Calculated properties

Task: estimate the r2SCAN result for the (010) facet of Ga$_{2}$AlN$_{3}$ (space group Imm2) (9.5 Å film) (remark: doubtful: it includes the strain energy of another functional's geometry).
Answer: surface energy 2.1 J/m2

Measurements on CeO2 (Fm-3m) find a mean surface energy of 0.86 J/m² (surface enthalpy, hydrated surface, averaged over facets, calorimetry on nanoparticles).
Q: What does MACE-MPA-0 (machine-learned potential) give for the (111) facet of ceria (CeO$_{2}$) (space group Fm$\bar{3}$m) (12.5 Å film)?
A: The surface energy is 0.6 J/m2.

Q: What does WC give for the (001) facet of altaite (lead telluride) (16.1 Å film)?
A: The surface energy is 0.3 J/m2.

Q: What does PBE give for the (010) surface of AuAlAsBr (space group Cc) (13.7 Å film) (remark: doubtful: it includes the strain energy of another functional's geometry)?
A: The surface energy is 0.2 J/m2.

Q: What does PET-OMat-S (machine-learned potential) give for the (100) facet of monoclinic GaAlO$_{3}$ (17.7 Å film)?
A: The surface energy is 0.6 J/m2.

Q: What does rev-vdW-DF2 give for the (001) facet of NbW$_{2}$Si$_{6}$ (space group Fmmm) (20.5 Å film) (remark: doubtful: it includes the strain energy of another functional's geometry)?
A: The surface energy is 2.6 J/m2.

Q: What does optB86b-vdW give for the (100) facet of W$_{3}$Ge$_{2}$Si$_{4}$ (space group Fmm2) (4.6 Å film) (remark: doubtful: it includes the strain energy of another functional's geometry)?
A: The surface energy is 2.2 J/m2.

Task: estimate the PET-OMat-S (machine-learned potential) result for the (010) facet of Pt$_{2}$GeSi (space group Pmc2$_{1}$) (6.1 Å film).
Answer: surface energy 1.4 J/m2

Q: What does PET-OMat-S (machine-learned potential) give for the (110) facet of TaRuNiAl (space group P4mm) (8.4 Å film)?
A: The surface energy is 1.9 J/m2.

Task: estimate the PBE result for the (100) facet of FeCoB$_{2}$ (space group Pmn2$_{1}$) (6.0 Å film).
Answer: surface energy 3.0 J/m2

Q: What does PET-OMat-S (machine-learned potential) give for the (110) facet of Heusler LiNi$_{2}$Sn (10.6 Å film)?
A: The surface energy is 1.0 J/m2.

In experiments on SiC (phase not stated), the mean surface energy is 2.8 J/m² (ceramic).
Q: What does PET-MAD-S 1.6 (machine-learned potential) give for the (11-20) surface of SiC (space group P3m1) (7.7 Å film)?
A: The surface energy is 2.9 J/m2.

Task: estimate the WC result for the (111) facet of L12 Ni$_{3}$Fe (8.2 Å film) (remark: doubtful: it includes the strain energy of another functional's geometry).
Answer: surface energy 2.6 J/m2

Q: What does r2SCAN give for the (110) facet of aluminum antimonide (8.7 Å film)?
A: The surface energy is 0.6 J/m2.

Task: estimate the PBEsol result for the (110) facet of In$_{2}$PAs (space group I$\bar{4}$2d) (8.5 Å film).
Answer: surface energy 0.6 J/m2

Q: What does PET-OMAD-S (machine-learned potential) give for the (11$\bar{2}$0) facet of InGa$_{2}$Al$_{2}$Sb$_{5}$ (space group R3m) (8.8 Å film)?
A: The surface energy is 0.5 J/m2.

Q: What does PET-OMAD-S (machine-learned potential) give for the (001) surface of B20 CoSi (space group P213) (11.1 Å film)?
A: The surface energy is 2.2 J/m2.

Q: What does PBEsol give for the (110) facet of CoNiSi (space group F$\bar{4}$3m) (9.5 Å film) (remark: doubtful: it includes the strain energy of another functional's geometry)?
A: The surface energy is 2.2 J/m2.

Task: estimate the PBEsol result for the (11$\bar{2}$0) facet of PtCoO$_{2}$ (space group R$\bar{3}$m) (5.6 Å film).
Answer: surface energy 1.8 J/m2

Task: estimate the PET-OMat-S (machine-learned potential) result for the (11$\bar{2}$0) facet of RuCoCu$_{2}$ (space group P3m1) (6.4 Å film).
Answer: surface energy 2.1 J/m2

Q: What does PBE give for the (001) surface of SrSi2 (space group P4332) (4.9 Å film) (remark: doubtful: it includes the strain energy of another functional's geometry)?
A: The surface energy is 0.8 J/m2.

Task: estimate the PBEsol result for the (101) facet of cupric oxide (space group P4$_{2}$/mmc) (5.0 Å film).
Answer: surface energy 0.6 J/m2

Task: estimate the LDA result for the (11$\bar{2}$0) facet of 15R-zinc sulfide (space group R3m) (3.8 Å film) (remark: doubtful: it includes the strain energy of another functional's geometry).
Answer: surface energy 0.5 J/m2

Q: What does LDA give for the (001) facet of CrB-type molybdenum monoboride (10.7 Å film)?
A: The surface energy is 4.1 J/m2.

Q: What does LDA give for the (11$\bar{2}$0) facet of MnFeCo (space group P3m1) (3.6 Å film) (remark: doubtful)?
A: The surface energy is 3.7 J/m2.

Q: What does optB86b-vdW give for the (100) facet of Pb$_{2}$SnSe$_{3}$ (space group I4/mmm) (8.6 Å film) (remark: doubtful: it includes the strain energy of another functional's geometry)?
A: The surface energy is 0.4 J/m2.

Task: estimate the SevenNet-0+D3(BJ) (machine-learned potential) result for the (100) facet of CsLiTeO$_{4}$ (space group I$\bar{4}$) (9.1 Å film).
Answer: surface energy 0.4 J/m2

Q: What does MEAM (force field) give for the (10$\bar{1}$0) facet of aluminum nitride (5.4 Å film)?
A: The surface energy is 1.6 J/m2.

Task: estimate the PET-OMAD-S (machine-learned potential) result for the (010) facet of MnP-type palladium monosilicide (3.5 Å film).
Answer: surface energy 1.5 J/m2

Q: What does PBEsol give for the (100) facet of TaNbN (space group P4/nmm) (4.7 Å film)?
A: The surface energy is 2.7 J/m2.

Task: estimate the PET-OMat-S (machine-learned potential) result for the (010) surface of Fe3NiSi2 (space group Amm2) (3.9 Å film).
Answer: surface energy 1.5 J/m2

Experimentally, Bi (phase not stated) has a mean surface energy of 0.55 J/m² (523 K, approximate value).
Q: What does LDA give for the (11-20) surface of rhombohedral Bi (space group R-3m) (9.1 Å film)?
A: The surface energy is 0.5 J/m2.